With r²SCAN+D3(BJ), we obtain for monoclinic Ta₂ZnBr₅Cl (space group Cm, No. 8) an energy of mixing ΔE_mix (reference states: Ta₂ZnBr₆ and Ta₂ZnCl₆, both in space group C2/m) of 9.330 meV atom⁻¹.